Computed values

PBE0-D3(BJ) on r2SCAN+rVV10 geometries predicts that the reaction Zn-O + H2S → Zn-SH + H-O of one molecule with one Zn-O bond in non-crystalline InGaZnO₄ (at one 2 Å bond picked for a low transition state, with the attacked Zn bonded to 4 O, and the leaving O to 1 Ga, 2 Zn and 1 In at angles of 111°, 120° and 122° to the bond) (remark: a learned potential made the glass; the molecule falls apart with next to no barrier) has a calculated gap of the cell at Γ (in the product) of 2.99 eV.